Simulation summary

crystal  case  theory  remark  adsorption energy of the reacted state relative to the gas-phase molecule (negative if exothermic) [eV]
SiH3(NiPr2) adsorbed on bare rutile SnO2(110)  coverage 0.78 per nm², reacted: split into SiC6H16N (on O) and H (on O), 1 Si-H bond opened  r2SCAN+rVV10  not checked against measurements; electrons probably enter the slab's conduction band, so it's sensitive to the cell and method; depends on the slab's thickness; other products may be lower  -3.82